With transition-state theory on HSE06-D3(BJ)//r²SCAN+rVV10, we obtain for the reaction [C2H3O2]* + Mo(NtBu)2(NMe2)2 → NMe2* + [C2H3O2]Mo(NtBu)2(NMe2) (Mo(NtBu)2(NMe2)2 = bis(tert-butylimido)bis(dimethylamido)molybdenum) at a full inhibitor layer of acetic acid (bound by AcOH + OH* → C2H3O2* + H2O; 3.4 per nm²), less one molecule per cell, on amorphous SiO2 with 4.1 OH/nm² (1.45 nm² supercell, gas pressure 10 Pa) (remark: not checked against measurements; an unconfirmed saddle; one patch of a glass that a learned potential made; the slab has a lower form; with estimated vibrations) a log10 k_fwd (k_fwd in s⁻¹, adsorbed reactant) at 250 °C of 2.1. With r2SCAN, we obtain for an In atom (neighbours O at 2.09, 2.13, 2.16, 2.17 and 2.29 Å; nearest metal Zn at 3.00 Å; 2.59 Å from the defect) at an O vacancy (charge +1; the missing O was bonded to 1 In and 3 Zn; nearest metals Zn at 1.8 Å, Zn at 2.0 Å, Zn at 2.4 Å, In at 2.6 Å and Zn at 3.1 Å) in amorphous ternary oxide containing indium and zinc in a mole ratio of 1 to 3 (remark: not checked against measurements; a learned potential made the glass; it may ionize in a larger cell; this method's Ga and In couplings were 30 to 70% too small in two measured radicals; the isotropic part lacks core polarization; this form is never the stable one in HSE06) an isotropic hyperfine parameter a for In-115 of 101 MHz, a weakest principal hyperfine coupling to the indium-115 nucleus of 98.0 MHz, a ¹¹⁵In HFCC (intermediate-magnitude principal component) of 98.0 MHz and a ¹¹⁵In hyperfine interaction along the principal axis of strongest coupling of 106 MHz. Calculations on an O atom (bonded to 1 Ti at 1.90 Å and 2 Hf at 1.98 to 2.38 Å; 3.0 Å from the defect's centre; 2.3 Å into the amorphous HfO2 from the electrode's outer plane) at interstitial Cl (2.3 Å into the amorphous HfO2 from the electrode's outer plane) in a stack of amorphous HfO2 between TiN(001) electrodes with 5.2 more O per nm² with r²SCAN ΔSCF (remark: atoms' shifts narrowly missed their lab check; one small model of the interface; the stack has a lower, rebuilt form; includes a wider rearrangement of the stack; the shift's zero is unsure by a few tenths of an eV) yield an O 1s core-level shift relative to the mean binding energy 3 to 5.5 Å from the metal in defect-free amorphous HfO2 of -0.36 eV. Calculations on the gas-phase dissociative electron attachment e⁻ + GaCl(NEt2) → GaCl + NEt2⁻ with B2GP-PLYP-D3(BJ)//ωB97X-D3(BJ) (remark: not checked against measurements) yield an Eth (thermochemical, 0 K) of 0.25 eV. With binary-encounter-Bethe (BEB) theory on Hartree-Fock orbitals with an ωB97M-V threshold, we obtain for gaseous SiCl(OH) (name: chloro(hydroxo)silicon) (remark: not checked against measurements) a total ionisation cross section σ_ion for 100 eV electrons of 7.49 Å², a total ionisation cross section σ_ion for 200 eV electrons of 5.89 Å², a total ionisation cross section σ_ion for 500 eV electrons of 3.43 Å² and a total ionisation cross section σ_ion for 1000 eV electrons of 2.07 Å². With r2SCAN, we obtain for a vacancy–H defect pair (Vac_O–H_i) in c-In2O3 (M_tot = 1 μ_B at q = +2, M_tot = 0 μ_B at q = +1, metastable state at q = +1) (remark: one charge is never the lowest (negative U); the pair isn't bound at some charges; the host also self-traps holes; such barriers missed their lab check, and real ones can be far lower) a classical hole capture barrier at charge +1 from the configuration coordinate diagram of 0.45 eV. Calculations on a full inhibitor layer of butanal (bound by butanal → C4H7O* + ½ H2) on clean Mo(110) surface (lateral cell area 1.54 nm², 5.9 molecules per square nanometre) with RPBE//r²SCAN+rVV10 (remark: r2SCAN+rVV10 missed its lab check on layers' densities and losses) yield a total reaction energy of the layer divided by its number of molecules of 0.13 eV and a reaction energy of putting back the most weakly held molecule of 1.52 eV. Calculations on the coherent twin boundary on (111) in BP [F-43m] (a rotation twin) with HSE06 on r²SCAN geometries yield a −eΔφ across the fault, going toward the cation face (φ = electrostatic potential) of -0.049 eV. Calculations on Ni on In's site in In3AlAs4 [P-43m] (an ordered alloy, with the pure elements as reservoirs) with rev-vdW-DF2 with HSE06 band edges (remark: not checked against measurements) yield an E_form (EF at midgap) of 1.44 eV and a lowest-formation-energy charge state at midgap of 0.00 e. With ωB97M-V/C-PCM//B3LYP-D4, we obtain for B–O bond cleavage in the borosilicate glass cluster model [B(OH)3-OSiH3]⁻ by OH⁻ in aqueous solution (dissociative route in 1 M etchant with 3 extra explicit solvent waters) (remark: this method missed its lab check; continuum solvation is poor at so high a charge) a ΔGRC relative to isolated reactants (T = 25 °C) of 29.4 kJ/mol, a Gibbs energy of the first transition state relative to the separated reactants (B-O breaks, 25 °C) of 52.7 kJ/mol, a relative Gibbs free energy of the intermediate at 25 °C (bond broken and not replaced, separated reactants = 0) of 18.2 kJ/mol, a ΔG‡(TS2) with respect to the separated reactants for B–O bond formation at 25 °C of 56.7 kJ/mol and a free energy of the product complex with respect to the isolated reactants at 25 °C of 4.6 kJ/mol. Calculations on the bound N–vacancy pair, with the vacancy on the Al site, in Al3Ti [I4/mmm] (lowest-energy Al site, N coordinated by 3 Al and 2 Ti) with r2SCAN yield a ħω_min of the three N normal modes (frozen host) of 48 meV, a N vibrational energy ħω (middle of three modes, frozen host lattice) of 56 meV and a highest N vibrational frequency ħω in the rigid-lattice approximation of 78 meV. Calculations on a 6-atom Ta cluster on monolayer WS2 (lowest form found, unreacted with the surface) with PBEsol (remark: the same calculation in r2SCAN+rVV10 missed its lab check; a much lower form may have been missed; rests on an intact structure that is metastable against reacting with the surface) yield an energy cost of dividing into two surface-bound clusters with 4 and 2 atoms of 6.24 eV. With rev-vdW-DF2, we obtain for the band of the Si-H stretch of SiH bonded to three Si (one mode per cell) at the reacting site after the step Ge2H6(g) → Ge2H5* + H* (at neighbouring atoms of two dimers in one row (bare Si and bare Si)) on clean (2 × 1) Si(001) surface (in-plane cell area of 2.4 nm²) (remark: not checked against measurements; the product may have lower forms) an IR intensity per cell with the field normal to the surface of 9.8 km/mol. With B2GP-PLYP-D3(BJ)//ωB97X-D3(BJ), we obtain for NO⁻ formation via the gas-phase ion-pair process W(NO) + e → NO⁻ + W⁺ + e (remark: not checked against measurements; a ground state's spin is unsure) an Eth (thermochemical, 0 K) of 10.37 eV. With r²SCAN+rVV10, we obtain for a surface Ru atom (bonded to 9 Ru; 1.2 Å below the surface's top heavy atom; one of 4 alike) of (2×2)-O/Ru(0001) (0.25 ML, hcp hollow) a shortest Ru–Ru bond of 2.55 angstrom and an upper end of the Ru–Ru bond-length range of 2.70 angstrom. With transition-state theory on HSE06-D3(BJ)//r²SCAN+rVV10, we obtain for the reaction N-Si(SiCl3)Cl2* + H → N-Si(SiCl3)Cl* + HCl (ligand's removal by a hydrogen atom; following N-H* + Si2Cl6 → N-Si(SiCl3)Cl2* + HCl; the grafted Si is bonded to one NH of the surface; SiCl3 = trichlorosilyl) on (0001) surface of β-Si3N4 covered by 6.0 NH2 and 6.0 NH per nm² (A = 1.50 nm² per surface cell) (remark: not checked against measurements) a base-10 logarithm of the per-site rate (s⁻¹, per free site) of barrier crossing from the gas at 1 Torr and 100 °C of -2.8, a base-10 logarithm of the per-site rate (s⁻¹, per free site) of barrier crossing from the gas at 1 Torr and 200 °C of -1.1, a base-10 logarithm of the per-site rate (s⁻¹, per free site) of barrier crossing from the gas at 1 Torr and 300 °C of 0.0 and a base-10 logarithm of the per-site rate (s⁻¹, per free site) of barrier crossing from the gas at 1 Torr and 400 °C of 0.8. With PBEsol on r²SCAN+rVV10 geometries, we obtain for a wurtzite AlN(0001) capacitor with short-circuited Pd(111) electrodes (8-cation-layer film, fcc Pd electrodes strained to the film's lattice, monodomain, sharp interfaces) (remark: the same calculation in r2SCAN+rVV10 missed its lab check; includes any change in the interface's bonding) an n-type Schottky barrier for P away from the electrode relative to P toward it of 0.36 eV. Calculations on the gas-phase dissociative ionization e⁻ + RuO2(OH)2 → RuO2(OH) + OH⁺ + 2 e⁻ with B2GP-PLYP-D3(BJ)//ωB97X-D3(BJ) (remark: not checked against measurements) yield an Eth (thermochemical, 0 K) of 15.87 eV. With RPBE, we obtain for the (212) twin boundary in MnP-type NiSi (remark: not checked against measurements) a grain boundary energy per unit area of 0.921 J/m2. With rev-vdW-DF2, we obtain for the band of the Si-H stretch of SiH bonded to two C and Si (one mode per cell) at the reacting site after the step C2H2(g) → C2H2* (at the two atoms of one dimer (bare Si and bare Si)) on otherwise H-covered 3C-SiC(001)-2×1 (1.5 nm² cell) (remark: the product may have lower forms) a harmonic frequency of 2083 1/cm. Calculations on gaseous Si(nBu)F3 (name: butyltrifluorosilane) with ωB97M-V without VV10//ωB97X-D3(BJ) yield a permanent dipole moment (PDM) of 2.72 D. With r²SCAN+rVV10//rev-vdW-DF2, we obtain for CHC(O)O* → CO2* + CH* on Cu(111) (remark: the same calculation in rev-vdW-DF2 missed its lab check) a transition-state energy relative to the adsorbed reactant of 0.87 eV. Calculations on ZrO2:Ca (Pca2₁, 3.12% cation-site substitution, 1.56% of O sites vacant for charge balance) (in-plane lattice fixed to the polar phase's (001) plane at +3% biaxial strain, most stable orientation of this phase, one Zr31CaO63 special quasirandom structure) with LDA (remark: not checked against measurements) yield a ΔE vs. polar Pca21 film of -23.1 meV per formula unit. Calculations on an O vacancy in amorphous In-Zn oxide (In:Zn = 2:1) (168-atom sample no. 5, Fermi level at the conduction band minimum, against ½O2) with r2SCAN (remark: a learned potential made the glass; not checked against measurements) yield an E_f at the most stable site (q = 0) of 2.57 eV.